Crystal, Space group, System, Method, Result, lab value
cubic antiperovskite BiCa3N, -, -, "a calculation of effective masses (r2SCAN on HSE06's structure, without spin-orbit coupling)", direction-averaged hole mass 0.28 m₀; mh* along the lightest direction 0.28 m₀; mh* along the heaviest direction 0.28 m₀; hole DOS mass 0.54 m₀; energy separation to the next band at the valence band maximum 0.00 eV; minimum splitting between the top two valence bands near the VBM 0.00 eV, -
Al2AgSc, Pnma, -, r2SCAN meta-GGA, bulk elastic modulus 95 GPa, -
Be4Te3S, P-4m2, -, r2SCAN+rVV10, density 4.63 g/cm3; formation energy with respect to competing phases 72 meV/atom; cohesive energy 3.85 eV per atom, -
double perovskite TaLa2NaO6, -, -, HSE06 hybrid DFT, computed band gap Eg 5.75 eV, -
In7Ba2Li, P-4m2, (113) face, r2SCAN+rVV10, γ_surf 0.76 J/m², -
CaRh2B2, Fddd, -, "r2SCAN, with independent particles", imaginary refractive index k of the film at 248 nm 1.63; refractive index n of the film at 248 nm 1.76, -
MoDy6O12, R-3, -, r2SCAN+rVV10, formation energy from the elements -3.65 eV per atom, -
1T-TiS2, P-3m1, -, G0W0 from r2SCAN, "fast impact-ionisation onset E_onset (electrons, G0W0) 3.88 eV; computed G0W0 band gap used for the impact ionization rates 0.66 eV; G0W0 onset energy for rapid impact ionization by hot holes 3.2 eV; electron lifetime τ(Ec + 15 eV) from G_0W_0 0.37 fs", "band gap 0.3 eV (CdI2 type, single crystal)"
ScLaTeO6, P-31c, -, r2SCAN meta-GGA, shear modulus G 56 GPa; elastic modulus (E) 147 GPa, -
NaSbI4, P2/c, temperature: 300, r2SCAN+rVV10, "κL along the highest-κ direction at room temperature (r2SCAN, BTE) 0.85 W/m·K; isotopically pure average lattice thermal conductivity at room temperature (r2SCAN, BTE) 0.60 W/m·K; four-phonon scattering fraction for heat-carrying modes at room temperature from the Boltzmann transport equation with r2SCAN 11.8 %; phonon MFP at 50% of cumulative κL at room temperature from the Boltzmann transport equation with r2SCAN 11.4 nm; phononic thermal conductivity κph parallel to the crystallographic a axis at room temperature from the BTE at the r2SCAN level 0.36 W/m·K; lattice thermal conductivity along the b axis at room temperature (BTE, r2SCAN) 0.61 W/m·K", -
Ca3Ge2O7, Cmc21, -, r2SCAN meta-GGA, bulk elastic modulus 167 GPa, -
Ti4SmN6, C2/m, -, r2SCAN meta-GGA, volume 11.5 Å3/atom, -
Tm2CdGe2, P4/mbm, -, r2SCAN meta-GGA, bulk elastic modulus 86 GPa, -
ZnTe, F-43m, -, a fit to the RPA's screening (on r2SCAN's bands), screening parameter μ 1.16 Å⁻¹, -
In4Sb2Se9, P-3c1, -, Boltzmann equation in r2SCAN, "Wigner coherence term as a fraction of the total lattice thermal conductivity at room temperature (r2SCAN, Boltzmann transport) 54.72 %; κL anisotropy (max/min) at room temperature from the r²SCAN phonon BTE 1.21; worst-direction phonon thermal conductivity kph at room temperature (Boltzmann transport, r2SCAN) 0.74 W/m·K; mean relative phonon linewidth at room temperature (BTE, r2SCAN) 7.99 %; average κL at room temperature (BTE, r2SCAN) 0.79 W/m·K", -
ThHg6, R-3, (11-20) surface, r2SCAN meta-GGA, γ_surf 0.49 J/m², -
chalcopyrite ZnGeAs2, I-42d, -, r2SCAN meta-GGA, bulk elastic modulus 70 GPa, -
V2ThCaO8, I-4m2, -, HSE06 hybrid DFT, HSE06 BTE lattice thermal conductivity κL in the best-conducting direction at room temperature 6.97 W/m·K; relative increase in HSE06 κph at room temperature with all elements monoisotopic 0.16 %, -
GdFe2Ge2, I4/mmm, -, r2SCAN meta-GGA, shear modulus G 61 GPa; elastic modulus (E) 154 GPa, -
CeBaN2, P63/mmc, -, r2SCAN+rVV10, formation energy from the elements -1.34 eV per atom, -
IrFeCuS4, Imma, -, r2SCAN meta-GGA, bulk elastic modulus 109 GPa, -
Rh2Se3, R-3m, -, r2SCAN+rVV10, magnetic moment 0.00 μB per atom, -
Ba8SrB6N12, Pm-3m, -, HSE06 hybrid DFT, computed band gap Eg 3.21 eV, -
PbLi2SiS4, I-42m, -, r2SCAN meta-GGA, density 3.84 g/cm3; formation energy with respect to competing phases -6 meV/atom; cohesive energy 3.90 eV per atom, -